{"compound": "a-InGaZnO (In:Ga:Zn = 1:3:6)", "system": "H atom (of a hydroxyl; nearest O at 0.970 and 2.22 Å; its O has Zn at 1.97 Å (which has 4 O), In at 2.15 Å (5 O)) at interstitial H (charge +1; as a hydroxyl; nearest metals Zn at 2.5 Å, In at 2.5 Å, Zn at 2.8 Å, In at 2.8 Å and Zn at 2.8 Å)", "method": "LAK on r²SCAN geometries", "remark": "such values missed their lab check, which had only other elements; a learned potential made the glass", "quadrupole coupling C_Q of ²H [MHz]": 0.283, "field-gradient asymmetry η": 0.08}
{"compound": "a-InGaZnO (In:Ga:Zn = 1:3:2)", "system": "H atom (neighbours Ga at 1.69 Å (which has 3 O), In at 1.99 Å (4 O); nearest O at 2.69 and 2.77 Å) at an O vacancy holding two H (charge +2; as one H on metal and a hydroxyl; the missing O was bonded to 2 In, 1 Ga and 1 Zn; nearest metals Ga at 1.7 Å, In at 2.2 Å, Zn at 2.6 Å, In at 2.7 Å and Ga at 3.7 Å)", "method": "HSE06 on r²SCAN geometries", "remark": "such values missed their lab check, which had only other elements; a learned potential made the glass", "quadrupole coupling C_Q of ²H [MHz]": 0.064, "field-gradient asymmetry η": 0.32}